Calculated properties

Formula  Symmetry  Case  Theory  Calculated gap between filled and empty levels [eV]
ordered Ge0.75Si0.25  P3m1  -  DFT (PBEsol)  0.133
ordered Cd0.5Zn0.5Se0.5Te0.5  P3m1  substitutional Sb on the Te site (Sb_Te) (next to 3 Cd and 1 Zn), doped with 25% antimony  revTPSS  0.000